1. NiSi₄Ti (R3̄m), [11̄00] axis strained by -4.5%, remaining dimensions unchanged: PBEsol theoretical band gap 0.0 eV
2. La3AgSiS7 (P63): HSE06 theoretical band gap 3.0 eV